DFT results

free-standing 6-cation-layer film of hexagonal P-3m1 La2O3 with (01-11) faces, F-substituted ending, 3 times 2 F in place of one O, per face per 55 Å² cell, 2×1, hkl relative to a 3.9 Å × 3.9 Å × 6.1 Å cell by r2SCAN+rVV10 (remark: not checked against measurements; the k-mesh can miss a band edge) => electron affinity (from the bulk band edge, mean of both faces) 2.29 eV
the reaction Al(CH3CH(CH2)CH3)2Cl* → Al(CH3CH(CH2)CH3)Cl* + CH3CH(CH2)CH3* on Al-terminated Ni2Al3(10-11) by optB88-vdW//rev-vdW-DF2 (remark: the same calculation in rev-vdW-DF2 missed its lab check) => activation barrier from the adsorbed reactant 0.43 eV, energy of the transition state relative to the gas-phase reactant -1.69 eV
interstitial O in amorphous In-Ga-Zn oxide (In:Ga:Zn = 2:1:1), at a site where it rests at charge 0 as a peroxide ion, with O bonded to In at 2.12 Å, In at 2.22 Å, and O bonded to Zn at 2.01 Å, In at 2.16 Å by r2SCAN (remark: a learned potential made the glass; not checked against measurements, and a related check on crystals missed; a single hole may be bound too weakly; one site in one model) => transition level below conduction band (0/-1) -0.06 eV, transition level below conduction band (-1/-2) 0.45 eV, transition level above valence band (0/-1) 1.24 eV
amorphous gallium zinc oxide with an atomic Ga:Zn ratio of 1:2, Ga atom (bonded to 4 O; 3.72 Å from the defect) at an O vacancy (charge 0; the missing O was bonded to 4 Zn; nearest metals Zn at 1.4 Å, Zn at 1.4 Å, Zn at 1.7 Å, Zn at 3.1 Å and Zn at 3.4 Å) by r2SCAN (remark: not checked against measurements; a learned potential made the glass; with the core hole its sign may differ) => initial-state Ga 1s binding-energy shift (relative to its element's mean in the defect-free film) -0.12 eV, initial-state Ga 1s binding-energy shift (relative to the same atom without the defect) -0.08 eV
α-Al2O3, chlorine substituting for oxygen neighboring gallium substituting for aluminum, charge +1, atom: Ga with 5 O at 1.82 to 2.16 Å and 1 Cl at 2.30 Å, part of the defect by PBEsol ΔSCF on r2SCAN geometries (remark: such values missed their lab check, which had only other elements) => core-level Ga 2p binding-energy shift (relative to Ga on Al's site at charge 0) 0.70 eV
ZrSSe (S-Zr-Se from the bottom) on GaSe bilayer with the GaSe layer on AbbA and the ZrSSe layer on CaB sites, stacking sequence read from the bottom up, capital letters denote anions, lattice-matched by strain by HSE06 on r2SCAN+rVV10 geometries (remark: not checked against measurements) => theoretical band gap 1.26 eV
reaction Al(C2H5)(MeCp)* → Al(C2H5)* + (MeCp)* on Al-terminated D023-ZrAl3(110) by optB88-vdW//rev-vdW-DF2 (remark: this method puts whole depositions too far uphill) => reaction energy (each species adsorbed separately) -0.22 eV
m-HfO2, titanium substituting for hafnium neighboring an oxygen self-interstitial, charge -1, spin 1/2, about C1 symmetry, nucleus: Hf with 7 O at 2.05 to 2.25 Å, 3.16 Å from the atom with the most spin by PBEsol on HSE06 geometries (remark: this charge is never the stable one) => net spin on the atom (in its Voronoi cell) -0.004 electrons
AlN, yttrium substituting for aluminum neighboring zirconium substituting for aluminum, charge -1, spin 1, about Cs symmetry, nucleus: Y with 5 N at 2.18 to 2.87 Å, part of the defect, 2.89 Å from the atom with the most spin by PBEsol on HSE06 geometries (remark: hardly checked against measurements for such a metal; sensitive to the k-mesh; the orbital term is left out, and may be large; the isotropic part lacks core polarization) => isotropic ⁸⁹Y hyperfine coupling a -7.67 MHz, axial ⁸⁹Y hyperfine coupling b (A∥ = a + 2b) 2.48 MHz
HfZrO4 (Pc), Si on Hf's site next to W on Hf's site, an ordered alloy, in its lowest form at each charge by HSE06 (remark: not checked against measurements) => slope of the formation energy with tensile biaxial strain in the (001) plane (charge +2, Fermi level at the valence band top) -37 meV/%, slope of the formation energy with tensile strain under uniaxial stress along [100] (charge +2, Fermi level at the valence band top) -118 meV/%
amorphous Ga-Zn oxide (Ga:Zn = 1:1), Zn atom (bonded to 4 O; 3.66 Å from the defect) at an O vacancy holding two H (charge +2; as one H on metal and a hydroxyl; the missing O was bonded to 2 Ga and 1 Zn; nearest metals Ga at 1.5 Å, Zn at 2.4 Å, Ga at 2.5 Å, Zn at 3.1 Å and Zn at 3.3 Å) by r2SCAN (remark: not checked against measurements; a learned potential made the glass; without the cell's charged background, about 0.2 eV higher per unit of positive charge; with the core hole its sign may differ) => initial-state Zn 1s binding-energy shift (relative to its element's mean in the defect-free film) 0.76 eV, initial-state Zn 1s binding-energy shift (relative to the same atom without the defect) 0.37 eV
clean Ta(110) surface, C atom (in C2H5Al; bonded to 2 H and Al, and to 2 Ta of the surface) of reacted AlMe2Cl (split into C2H5Al (on Ta), H (on Ta) and Cl (on Ta)), areal coverage of 0.81 per square nanometer by RPBE ΔSCF on r2SCAN+rVV10 geometries (remark: not checked against measurements; other products may be lower) => core-level C 1s binding-energy shift (relative to C bonded to 3 H and Al in gaseous AlMe2Cl, after adding the adsorbate-free surface's work function) -1.98 eV